Computed values

With PBEsol, we obtain for the dilithium metasilicate(110) surface [#36] (14.0 Å slab) an ionization potential (IP) of 5.86 eV.
Calculations on a (110) thin film of magnesium difluoride (ca. 10 Å thick, outermost fluorine exchanged for hydrogen) with HISS yield an ionization potential (IP) of 7.11 eV.